DFT results

Q: What does vdW-DF2 give for HfCp2Cl2 adsorbed on TiN(111), with a full layer of O in the places of the next N (coverage 1.08 per nm², intact) (remark: an idealized termination; a bond of the surface opens)?
A: The shortest bond from adsorbate Cl to surface Ti is 2.44 Å.